DFT results

SrMgIn3 in I-4m2, (100) surface, 4.7 Å film
functional: MACE-MPA-0 (machine-learned potential)
surface energy: 0.6 J/m2

La2TiRh4Si3 in #21, Ga on the Si site (GaSi) (5-fold site), on 1 of 9 sublattice sites
functional: HSE06 hybrid DFT
density of states within about 0.4 eV of the Fermi level: 0.475 states/eV per atom

In2Ga6Se7S in #8, nanosheet, 2-layer stack
functional: HISS
calculated smallest direct gap: 2.744 eV

HfPd2Au in P4/mmm, neutral Hf-on-Au antisite, 32-atom cell, from the pure elements
functional: HSE06 hybrid DFT
remark: doubtful: it includes the strain energy of another functional's geometry
formation energy: 0.7 eV

EuCdPb(11-20) surface in #186, 10.0-Å-thick slab
functional: HSE06 hybrid DFT
net magnetic moment: 2.3 μB/atom

CoPt2Ni in Pmm2
functional: rev-vdW-DF2
remark: doubtful: it includes the strain energy of another functional's geometry
formation energy: 0.0 eV/atom

Fe7Si(100) surface in #139, 9.8-Å-thick slab
functional: HSE06 hybrid DFT
net magnetic moment: 2.4 μB/atom

Ca2Pd2Bi(100) surface in #127, 3.9-Å-thick slab
functional: r2SCAN meta-GGA
mean distance to the nearest neighbour: 2.757 Å
distance between the film's outermost nuclei: 2.412 Å
shortest distance between two atoms: 2.702 Å

Zr2Ni2GaSb in #122
functional: SevenNet-l3i5 (machine-learned potential)
bulk modulus: 124 GPa

dizirconium silicide in #140, Cr on the Si site (CrSi), on 1 of 8 sublattice sites
functional: PET-OMat-S (machine-learned potential)
substitution energy: 3.1 eV

Sc4CuC2Sb in #187
functional: r2SCAN+rVV10
density of states within about 0.4 eV of the Fermi level: 0.464 states/eV per atom

NaLiMgZrSe4 in #10
functional: r2SCAN meta-GGA
formation energy: -1.5 eV/atom

cupric molybdate-III(100) surface in #2, 9.3-Å-thick slab
functional: PET-OMat-S (machine-learned potential)
remark: not the ground state
surface energy: 1.9 J/m2

Ca2Pd2Si in #43, neutral Si-on-Pd antisite (SiPd), 30 atoms per supercell, pure elements as reference
functional: HSE06 hybrid DFT
remark: doubtful: it includes the strain energy of another functional's geometry
formation energy: 1.4 eV

half-Heusler VRuSb
functional: DFT (PBEsol)
volume: 18 Å³/atom

ScPtNiGa(10-10) surface in #186, 14.4-Å-thick slab
functional: SOGGA
work function: 3.9 eV

B3NPAs in Cm, (010) surface, 7.4 Å film
functional: r2SCAN meta-GGA
calculated band gap: 1.5 eV

TiTaCo2Al4 in #25, Mo on the Ta site (MoTa), on 1 of 4 sublattice sites
functional: HSE06 hybrid DFT
substitution energy: -0.1 eV

PtGeS2Se in #12, P on the S site (PS) (2-fold site), 5% P doping
functional: MS-PBEl
net spin moment of the cell: 1 μB
largest spin moment on one atom: 0.341 μB

YWN3(100) surface in #40, 5.6-Å-thick slab
functional: DFT-LDA
electron affinity: 2.8 eV

IrRh4 in I4/m, (110) surface, 12.7 Å film
functional: EV93
work function: 4.0 eV

Cs5CuBi2 in #166
functional: rev-vdW-DF2
remark: doubtful: it includes the strain energy of another functional's geometry
formation energy: -0.4 eV/atom

CdSnBi2(110) surface in #122, 7.1-Å-thick slab
functional: mBEEF
remark: doubtful: it includes the strain energy of another functional's geometry
surface energy: 0.4 J/m2

YCo2Ge2 in Cmme
functional: r2SCAN meta-GGA
lattice constant a: 5.669 Å
lattice constant b: 5.670 Å
lattice constant c: 9.618 Å

MgPt3 in Cmmm
functional: HISS
bulk modulus: 212 GPa

Mg6LaSc in #123, W on the Sc site (WSc), on 1 of 4 sublattice sites
functional: DFT (PBEsol)
substitution energy: 3.3 eV

CsClF2(010) surface in #58, 7.6-Å-thick slab
functional: r2SCAN+D3(BJ)-ATM
electron affinity: 2.9 eV

Cd3Al2GaBi3Te3 in Cm
functional: DFT-LDA
energy of mixing from CdAlBiTe and CdGaBiTe in the R3m structure: 1.298 meV/atom

manganese aluminum in #221, W on the Al site (WAl), 25% W doping
functional: HSE06 hybrid DFT
remark: doubtful: the run may have ended in a false, metastable or unconverged electronic or spin state
density of states within about 0.4 eV of the Fermi level: 0.397 states/eV per atom
spin polarisation near the Fermi level: -62.36 %
net spin moment of the cell: 5.001 μB
largest spin moment on one atom: 1.570 μB

CuAg3Ge2S6 in P1
functional: PET-OMAD-S (machine-learned potential)
volume: 21 Å³/atom

HfMoGa6 in P4/mmm, neutral Mo vacancy, 32-atom cell, from the pure elements
functional: DFT (PBEsol)
formation energy: 0.3 eV

Rb3RhH6(110) surface in #225, 6.1-Å-thick slab
functional: r2SCAN+rVV10
ionization energy: 3.3 eV